YAgS2, (001) film, about 12 Å thick (on the ordered crystal's own axes), with Se for the outermost S by r²SCAN => ionization energy 5.81 eV
wolframite-type MgMoO4 (space group P2/c), (010) surface, 5.7 Å film by HISS => ionization energy 8.90 eV
PbZnSeTe, In_Pb in a sheet, 1 in 9 by r²SCAN (remark: doubtful) => ionization energy 5.60 eV
Tl3Cd2I7 (space group Pbam), (010) surface, 14.7 Å film by GGA-PBEsol => ionization energy 5.77 eV
BaCu2Te2 (space group Pnma, orthorhombic), (0 1 0) surface, 8.8 Å film by DFT-LDA => ionization energy 3.95 eV
WSSe (space group Pm, monoclinic), isolated sheet, 4 layers by HSE06+D3(BJ) (remark: doubtful) => ionization energy 5.39 eV
Ga2SeS, S_Ga^0 (next to 1 Ga, 2 S and 1 Se) in a sheet, 32-atom cell by HISS (remark: doubtful) => ionization energy 6.62 eV
Li3AlGa2O6 (space group Cm), (010) surface, 13.8 Å film by v2-sregTM => ionization energy 6.01 eV